Calculated properties

AgCoF4 (space group Cmmm) | r2SCAN+U (remark: elastically unstable) | elastic constant (C11): 95.3 GPa | elastic constant (C12): 33.6 GPa | elastic constant (C13): 46.0 GPa | elastic constant (C22): 138 GPa | elastic constant (C23): 67.4 GPa | elastic constant (C33): 135 GPa
orthorhombic Nb$_3$Mo$_3$B$_4$ (space group Amm2, No. 38) | r²SCAN | elastic constant (C11): 500 GPa | elastic constant (C12): 165 GPa | elastic constant (C13): 168 GPa | elastic constant (C22): 521 GPa | elastic constant (C23): 172 GPa | elastic constant (C33): 516 GPa
tetragonal Ca$_2$Au$_3$ (space group P4/mbm, No. 127) | r²SCAN (remark: elastically unstable) | elastic constant (C11): 61.8 GPa | elastic constant (C12): 63.1 GPa | elastic constant (C13): 49.8 GPa | elastic constant (C33): 82.6 GPa | elastic constant (C44): 31.7 GPa | elastic constant (C66): 25.9 GPa
orthorhombic La$_2$Ti$_2$O$_7$ (space group Cmc2$_1$, No. 36) | r²SCAN | elastic constant (C44): 46.2 GPa | elastic constant (C55): 120 GPa | elastic constant (C66): 75.4 GPa
TiNbAuAl (space group Pmmm) | r²SCAN | elastic constant (C44): 101 GPa | elastic constant (C55): 110 GPa | elastic constant (C66): 55.7 GPa
monoclinic ordered Sr$_{0.2}$Ca$_{0.8}$S (space group C2/m, No. 12) | r²SCAN | elastic constant (C44): 37.6 GPa | elastic constant (C55): 43.1 GPa | elastic constant (C66): 50.4 GPa | elastic constant (C15): -3.8 GPa | elastic constant (C25): -7.8 GPa | elastic constant (C35): 11.2 GPa
CuGeAsTe (space group R3m) | r2SCAN+rVV10 | elastic constant (C11): 89.9 GPa | elastic constant (C12): 62.5 GPa | elastic constant (C13): 41.8 GPa | elastic constant (C33): 120 GPa | elastic constant (C44): 27.8 GPa | elastic constant (C14): -6.3 GPa
Ca5MnSe6 (space group C2/m) | r2SCAN+rVV10 | elastic constant (C11): 103 GPa | elastic constant (C12): 30.2 GPa | elastic constant (C13): 36.3 GPa | elastic constant (C22): 103 GPa | elastic constant (C23): 36.0 GPa | elastic constant (C33): 97.3 GPa
orthorhombic SrMg$_2$Rh (space group Cmcm, No. 63) | r²SCAN | elastic constant (C11): 75.4 GPa | elastic constant (C12): 25.5 GPa | elastic constant (C13): 39.9 GPa | elastic constant (C22): 56.0 GPa | elastic constant (C23): 21.8 GPa | elastic constant (C33): 71.9 GPa
monoclinic TiPt$_2$Cu$_2$ (space group C2/m, No. 12) | r²SCAN | elastic constant (C44): 110 GPa | elastic constant (C55): 65.7 GPa | elastic constant (C66): 100 GPa | elastic constant (C15): 20.1 GPa | elastic constant (C25): 6.3 GPa | elastic constant (C35): -33.3 GPa
tetragonal Sc$_3$FeRu$_4$ (space group P4/mmm, No. 123) | r²SCAN | elastic constant (C11): 271 GPa | elastic constant (C12): 113 GPa | elastic constant (C13): 107 GPa | elastic constant (C33): 278 GPa | elastic constant (C44): 65.8 GPa | elastic constant (C66): 61.2 GPa
tetragonal Ti$_5$WAl$_2$ (space group I4/mmm, No. 139) | r²SCAN | elastic constant (C11): 241 GPa | elastic constant (C12): 67.8 GPa | elastic constant (C13): 97.0 GPa | elastic constant (C33): 200 GPa | elastic constant (C44): 84.9 GPa | elastic constant (C66): 46.5 GPa